Computed values

We ran DFT-PBEsol on TiSiC<sub>2</sub> (P3m1) (P3m1-type order, 38% pairs of dissimilar atoms) (remark: doubtful: it includes the strain energy of another functional's geometry) and found that its formation energy per atom is -0.1 eV/atom.
When InAl<sub>3</sub>N<sub>3</sub>As (P3m1) is calculated with LAK, the N(E) within ~0.2 eV of E<sub>F</sub> is 0.114 states/eV per atom.
When ScGa<sub>2</sub>Al<sub>3</sub>N<sub>6</sub> (P3m1) is calculated with MACE-MPA-0 (machine-learned potential), the formation energy per atom is -1.1 eV/atom.
We ran DFT (LDA) on InAl2GaS6 (R3) (+1.2% biaxial strain in the (11-20) plane) and found that its strain perpendicular to the (11-20) plane is -0.965 %.
We ran DFT-HSE06 on wurtzite SiGe (P6<sub>3</sub>mc) and found that its computed smallest direct gap is 1.041 eV.
When Fe<sub>2</sub>CoNi (P4mm) (uniaxial [100] strain of +1.5%) is calculated with MACE-MPA-0 (machine-learned potential), the E(ε) − E(0) is 0.925 meV atom⁻¹ and the uniaxial stress (tension positive) is 1.492 GPa.
We ran DFT (LDA) on Sn2S2SeTe (P3m1) (+1.5% biaxial strain in the (0001) plane) and found that its mean atomic volume is 25 Å³/atom.
We ran rev-vdW-DF2 on SnGeSTe (R3m) (-2.4% (0001) biaxial strain) and found that its mean atomic volume is 27 Å³/atom.
When Zn8S5Se3 (P3m1) is calculated with PET-OMat-S (machine-learned potential), the bulk modulus B is 63 GPa.
When TlAlF<sub>4</sub> (P4/mmm) (uniaxial [001] strain of +1.5%) is calculated with PET-OMAD-S (machine-learned potential), the E(ε) − E(0) is 0.681 meV atom⁻¹ and the uniaxial stress (tension positive) is 1.054 GPa.
When Ba<sub>3</sub>ZrSn<sub>2</sub>O<sub>9</sub> (P4/mmm) is calculated with HSE06@PBE, the computed band gap is 3.2 eV.
We ran DFT-PBE on MgCdTe2 (I-42d) (remark: without LO-TO splitting) and found that its highest-frequency Γ mode without LO–TO splitting is 246 1/cm.